First-principles data

Calculations on a Zn atom (bonded to 3 O; 3.38 Å from the defect) at an O vacancy holding one H (charge -1; as H on metal; the missing O was bonded to 3 In; nearest metals In at 2.0 Å, In at 2.2 Å, In at 2.3 Å, Ga at 3.2 Å and Zn at 3.6 Å) in amorphous InGaZnO4 with a low mass density of 4.75 g cm⁻³ with HSE06 on r²SCAN geometries (remark: such values missed their lab check; a learned potential made the glass; it may ionize in a larger cell; metals trap two of the electrons, and in HSE06 such forms are almost never as stable as charge +1) yield a quadrupole coupling C_Q of ⁶⁷Zn of 51.6 MHz.